Simulation summary

Formula  Symmetry  System  Functional  Remark  Result
pristine Ru(0001)  -  band of the C-H stretch of CH3 bonded to N (the higher in wavenumber of 2 such; 2 modes per cell) at the reacting site before the step SiMe3* → SiMe2* + Me* (earlier: SiMe3(NMe2) dissociates at its bond to NMe2), cell area 1.0 nm²  r2SCAN+rVV10  such values missed their lab check in r2SCAN+rVV10  min. harmonic freq. in the band 2962 cm^-1; harmonic frequency ω of the band's highest-frequency mode 2968 cm^-1
Al(acac)(CH₃)* → Al(CH₃)* + acac* on the Al-terminated Ni₂Al₃(101̄1) surface  -  acac: acetylacetonate  optB88-vdW//rev-vdW-DF2  the same calculation in rev-vdW-DF2 missed its lab check; the barrier may be too low, as DFT didn't follow the whole path; DFT didn't follow the whole path  activation energy from the adsorbed reactant 1.05 eV
ordered Ga₀.₂₅Al₀.₇₅P  P4̄3m  Mn at the Al position (MnAl), alloy with an ordered atomic arrangement  DFT-r2SCAN  -  r_min(Mn–P), charge state q = +1 2.33 Å; distance of the Mn atom from the lattice site, charge +1 0.04 Å; r_min(Mn–P), charge state q = 0 2.37 Å; distance of the Mn atom from the lattice site, charge 0 0.01 Å; r_min(Mn–P), charge state q = -1 2.42 Å; distance of the Mn atom from the lattice site, charge -1 0.01 Å
bixbyite indium oxide  Ia3̄  Au at the In position (AuIn), In site in a shell of 6 O, mean radius 2.18 Å, charge states +2 and +1 with net moments of 0 μB and 1 μB respectively  DFT-r2SCAN  one charge is never the lowest (negative U); the host also self-traps holes; from an extrapolated curve; such barriers missed their lab check, and real ones can be far lower  Marcus-theory energy barrier to hole capture, initial charge +1 0.01 eV
bare NiSi (010) substrate (Pnma axes, b < a, c)  -  N atom (bonded to 2 C and Ta; N-C 1.45 Å, N-Ta 1.94 Å; one of 2 alike) of intact adsorbed Ta(NMe2)5, surface coverage 0.44 nm⁻²  RPBE ΔSCF on r2SCAN+rVV10 geometries  its lab check passed, but had no case like this; the thin slab distorts; the surface is metastable, as it has a lower form; at best metastable, as a reacted form is lower; a charge-transfer final state, so the main line may lie higher  N 1s core-level binding energy (CLBE, Fermi-level reference, aligned to one measured peak) 399.28 eV
a-InGaZnO₄ at a low density of 5.24 g/cm³  -  O atom (of a hydroxyl; neighbours Zn at 1.91 Å (which has 3 O), Zn at 1.95 Å (4 O); H at 0.968 Å; 0.97 Å from the defect) at interstitial H (charge +1; as a hydroxyl; nearest metals Zn at 2.5 Å, Zn at 2.6 Å, Ga at 3.3 Å, Zn at 3.4 Å and In at 3.4 Å)  HSE06 ΔSCF on r2SCAN geometries  a learned potential made the glass; includes a lasting rearrangement of the glass; without the cell's charged background, about 0.2 eV higher per unit of positive charge  O 1s XPS binding energy shift vs. the mean over O atoms in the defect-free film 1.01 eV
hydroxylated monoclinic HfO2(-111), with 2.3 terminal OH and 2.3 bridging OH per nm²  -  F atom (bonded to C, and to Hf of the surface) of intact adsorbed CF2, coverage 0.76 per nm²  HSE06 ΔSCF on r2SCAN+rVV10 geometries  not checked against measurements; at best metastable, as a reacted form is lower; a bond of the surface opens  F 1s binding energy shift relative to F bonded to C in gas-phase CF₂ -4.60 eV
amorphous indium gallium zinc oxide with an atomic ratio of In:Ga:Zn = 1:1:4  -  Zn atom (with a share of the trapped electrons; neighbours O at 1.96, 1.99 and 2.04 Å; nearest metal Zn at 2.48 Å; 2.11 Å from the defect) at an O vacancy with one H 3.8 Å away (charge -1; as H on metal; the missing O was bonded to 1 In, 1 Ga and 2 Zn; the metals nearest to the vacant site are Zn at 1.6 Å, In at 1.6 Å, Zn at 2.1 Å, Zn at 2.4 Å and Ga at 2.9 Å)  HSE06 on r2SCAN geometries  such values missed their lab check; a learned potential made the glass; it may ionize in a larger cell; metals trap two of the electrons, and in HSE06 such forms are almost never as stable as charge +1  C_Q (e²qQ/h) of ⁶⁷Zn 27.6 MHz; electric-field-gradient (EFG) asymmetry η 0.16
H₃PO₄-assisted hydrolysis of the Si–N bond of SiF₂-NH in the SiF₂NH(SiH₂NH) ring (a silicon nitride cluster model) in aqueous solution  -  3 extra explicit H2O, [etchant] = 1 M, associative pathway  PBE0-D3(BJ)/SMD//B3LYP-D4  this method missed its lab check  Gibbs free energy of the reactant complex relative to the separated reactants at 25 °C 20.1 kJ/mol; Gibbs energy of activation Δ‡G for TS1 measured from the isolated reactants (formation of the Si-O bond, 25 °C) 28.8 kJ/mol; Gibbs energy change from the separated reactants to the first intermediate (adduct) at 25 °C 16.7 kJ/mol; ΔG(separated reactants → TS2) at 25 °C with 3 H transfers in TS2 23.1 kJ/mol; Gibbs energy ΔG of the 2nd intermediate (addition complex) relative to the infinitely separated reactants at 25 °C -66.2 kJ/mol; ΔG(TS3, Si–O formation) vs. separated reactants at 25 °C -22.6 kJ/mol
[MoO₄]²⁻(aq) + C₆H₆O(aq) ⇌ [MoO₃(C₆H₅O)(OH)]²⁻(aq)  -  ligand, in any protonation state: phenolate  ωB97M-V/SMD//B3LYP-D4 with 12 explicit outer waters plus a DLPNO-CCSD(T) correction found without them  not checked against measurements, and ωB97M-V/SMD's mean absolute error on binding constants is 2.5 log units  log_10 K (25 °C) -4.0
magnesium fluoride  P4₂/mnm  rutile structure, shear on the (010) plane in the [001] direction, remaining stresses relaxed to zero  DFT-r2SCAN  -  relative volume change at 21% shear strain 0.5 %; relative volume change at 24.5% shear strain 0.6 %; relative volume change at 28% shear strain 0.7 %; relative volume change at 31.5% shear strain 0.7 %; relative volume change at 35% shear strain 0.8 %; relative volume change at 37.1% shear strain 1.0 %
a free-standing (101) film of 8 cation layers cut from polar orthorhombic (Pca21) ZrO2  -  polar axis c, with 1 × (3 O replaced by 2 N) on each face per 37 Å² cell, faces named by its polarization as cut  LDA on r2SCAN+rVV10 geometries  not checked against measurements; the film left that phase as it relaxed, and what it became depends on the search; the bare film is only metastable  energy of the substituted film plus released H₂O minus that of the bare film plus consumed NH₃, per 3 O replaced by 2 N 4.079 eV
zinc-blende GaP  F-43m  Li on Ga's site, net spin 1 μB at charge -1 and 0 μB at charge -2  DFT-r2SCAN  depends on the cell's size; from an extrapolated curve; such barriers missed their lab check, and real ones can be far lower  classical barrier for hole capture at charge state -2 (configuration-coordinate diagram) 0.52 eV
bare Mo(110)  -  band of the Si-H stretch of SiH bonded to three Mo (one mode per cell) at the reacting site before the step SiH3* → SiH2* + H* (earlier: SiH4 dissociates at its bond to H), 1.1 nm² cell  DFT-PBEsol  such values missed their lab check in r2SCAN+rVV10  harmonic wavenumber 2129 cm^-1
β-gallium oxide  C2/m  Ca–Cl defect pair (CaGa–ClO), charge +2, spin 1, on the Ga site with 4 O at a mean 1.84 Å and the O site with 3 Ga at a mean 1.91 Å, about C1 symmetry, nucleus: Cl with 2 Ga at 2.36 Å and 1 Ca at 2.60 Å, part of the defect, 3.13 Å from the atom with the most spin  DD-PBE0 on HSE06 geometries  -  C_Q(³⁵Cl) 14.5 MHz; spin-up minus spin-down electron count in the atom's Voronoi cell 0.007 electrons
Ge dangling bond back-bonded to three Ge atoms near the HfO₂/Ge(001) interface  -  0.7 Å into the Ge from interface 2, the lower (001) face of Ge against HfO2, total charge 0, reaction: Ge-H + H2O → Ge-OH + H2  RPBE  one path at one site in one model; may include a change elsewhere in the stack; not checked against measurements  activation barrier in the forward direction 1.06 eV; back-reaction barrier, E_b,rev 1.79 eV; total-energy change from initial to final state -0.73 eV
clean Si(100) (p(2×2), buckled dimers)  -  one impact of a neutral 25 eV Xe atom, launched straight down at a 0 K slab, toward a spot 0.1 Å from the highest Si atom, on a line 0.10 Å from a top Si and 1.82 Å from another Si 1.4 Å below the top, depths counted down from the highest host atom, negative values lying above it  r2SCAN molecular dynamics  one trajectory, not a mean  kinetic energy of the projectile at t = 59.4 fs 10.99 eV; kinetic energy of the projectile at t = 75.9 fs 8.17 eV; kinetic energy of the projectile at t = 153.5 fs 1.54 eV; kinetic energy of the projectile at t = 278.4 fs 1.00 eV; kinetic energy of the projectile at t = 422.4 fs 2.78 eV; kinetic energy of the projectile at t = 509.4 fs 3.46 eV
amorphous indium gallium zinc oxide with an atomic ratio of In:Ga:Zn = 2:3:1  -  Zn atom (bonded to 3 O; to 4 O without the defect; 2.53 Å from the defect) at an O vacancy with one H 3.4 Å away (charge -1; as H on metal; the missing O was bonded to 2 In, 1 Ga and 1 Zn; the metals nearest to the vacant site are In at 1.5 Å, In at 1.8 Å, In at 2.6 Å, In at 2.8 Å and Ga at 3.4 Å)  HSE06 on r2SCAN geometries  such values missed their lab check; a learned potential made the glass; metals trap two of the electrons, and in HSE06 such forms are almost never as stable as charge +1  C_Q (e²qQ/h) of ⁶⁷Zn 50.8 MHz
dissociation step *cyclo[CH(SiCl₂)CHCHCHCH] → *C5H5 + *SiCl₂ on HfSi(210) (Si-terminated, axes b < c < a)  -  -  rev-vdW-DF2  this method missed its lab check  activation energy from the adsorbed reactant 0.47 eV
HfZrO4  Pc  Sc on Hf's site next to W on Hf's site, polar orthorhombic phase, Hf and Zr in alternate (001) planes, charge 0, spin 1/2, about C1 symmetry, nucleus: Sc with 7 O at 2.06 to 2.49 Å, part of the defect, 3.57 Å from the atom with the most spin  r2SCAN on HSE06 geometries  not checked against measurements  e²qQ/h of ⁴⁵Sc -15.7 MHz
4H-silicon carbide  -  Ti–C defect pair (Ti_Si–Cᵢ), 4H polytype, charge 0, on the Si site with 4 C at 1.88 to 1.89 Å and the C site with 4 Si at 1.89 Å, atom: Ti with 6 C at 2.01 to 2.80 Å, part of the defect  PBEsol ΔSCF on r2SCAN geometries  such values missed their lab check, which had only other elements  Ti 2p core-level binding energy shift relative to substitutional Ti on the Si site in charge state 0 -0.84 eV
the reaction H2O* + F* → HF* + OH* on Ir(100)  -  -  harmonic transition-state theory on RPBE//rev-vdW-DF2  a lower minimum lies just before the saddle  log10 of the forward rate constant in site⁻¹ s⁻¹ at 200 °C and unit coverages 12.3; log10 of the forward rate constant in site⁻¹ s⁻¹ at 300 °C and unit coverages 12.0; log10 of the forward rate constant in site⁻¹ s⁻¹ at 400 °C and unit coverages 11.8
clean Al(100) surface after uptake of 12.6 N atoms/nm²  -  1.27 nm² surface cell  rev-vdW-DF2//r2SCAN+rVV10  a rebuilt layer, which a real surface needn't reach; r2SCAN+rVV10 missed its lab check on level shifts  work function 3.77 eV; shift in work function (ΔΦ) caused by the surface modification -0.67 eV
O vacancy with added H near the Al₂O₃/As-terminated GaAs(001) interface  -  1.8 Å deep in a-Al₂O₃ from interface 1 (top As-terminated (001) surface of GaAs)  DFT-HSE06  one site in one model; this method missed its lab check  +1/-1 CTL relative to the GaAs VBM 0.32 eV
amorphous indium gallium zinc oxide with an atomic ratio of In:Ga:Zn = 3:2:1  -  In atom (neighbours O at 2.04, 2.11, 2.23, 2.23 and 2.36 Å; H at 1.78 Å; nearest metal Ga at 3.09 Å; 1.78 Å from the defect) at interstitial H (charge -1; as H on metal; nearest metals In at 1.8 Å, In at 2.2 Å, Zn at 2.8 Å, In at 3.2 Å and Ga at 3.4 Å)  HSE06 on r2SCAN geometries  such values missed their lab check, which had only other elements; a learned potential made the glass; usually not the lowest form at this charge; the sign means little, as η is near 1  ¹¹⁵In nuclear quadrupole coupling constant (C_Q) -285 MHz; electric-field-gradient (EFG) asymmetry η 0.98
ruthenium monosilicide  Pm3̄m  Y at the Ru position (YRu), chemical potentials bounded by the elemental phases or spontaneous vacancy formation, competing compounds not considered  RPBE on r2SCAN geometries  not checked against measurements; may not be converged with the cell's size  dissolution energy of Y from bulk Y (Ru-rich) 2.66 eV; dissolution energy of Y from bulk Y (Si-rich) 2.19 eV
Ga3AlP4  P-43m  B on Al's site, an ordered alloy  DFT-r2SCAN  -  Bader charge of the B atom in charge state 0 0.56 e
reaction Ta(cyclo[CCHCHCHCH])(Cp)* → Ta(Cp)* + cyclo[CCHCHCHCH]* on Si-terminated TaSi2(10-12)  -  -  harmonic transition-state theory on rev-vdW-DF2  this method missed its lab check on barriers; an adsorbate's ring lies on the surface, and has nearly left its metal  log10 of the forward rate constant in s⁻¹ at 200 °C 4.3; log10 of the forward rate constant in s⁻¹ at 300 °C 5.8; log10 of the forward rate constant in s⁻¹ at 400 °C 7.0
freestanding anatase-phase (I41/amd) TiO₂ nanosheet with (101) faces and 6 cation layers  -  2×1 cell, bare, 1 Al_Ti + 1 H_i per 39 Å² cell, dopants in the second cation layer  one-shot HSE06 on r2SCAN+rVV10 orbitals and geometries  the same calculation in r2SCAN+rVV10 missed its lab check  Al segregation energy with respect to the middle of the slab (negative values favor segregation) -0.102 eV per Al
bare amorphous Al2O3  -  surface Al atom (bonded to 4 O, and to N of the adsorbate; 1.2 Å below the adsorbate-free surface's top heavy atom) beside intact adsorbed pyridine, coverage 0.90 per nm²  HSE06 ΔSCF on r2SCAN+rVV10 geometries  one small patch, and a learned potential made the glass; a bond of the surface opens  E_B(Al 2p3/2) − E_B(substrate Al 2p3/2) 0.38 eV
amorphous indium gallium zinc oxide with an atomic ratio of In:Ga:Zn = 3:1:1  -  In atom (bonded to 4 O; 3.36 Å from the defect) at an O vacancy holding one H (charge +1; as H on metal; the missing O was bonded to 2 In and 2 Zn; nearest metals Zn at 1.7 Å, Zn at 1.8 Å, In at 2.5 Å, In at 2.7 Å and Zn at 3.6 Å)  DFT-r2SCAN  such values missed their lab check, which had only other elements; a learned potential made the glass  ¹¹⁵In nuclear quadrupole coupling constant (C_Q) -137 MHz; electric-field-gradient (EFG) asymmetry η 0.66
nickel atom replacing sulfur in a free-standing 1T-HfS₂ monolayer  -  -  r2SCAN+rVV10  a lower bound, as the guest's own compounds aren't counted; not checked against measurements  neutral defect formation energy (Hf-rich, Ni from fcc Ni) 1.68 eV; neutral defect formation energy (S-rich, Ni from fcc Ni) 4.29 eV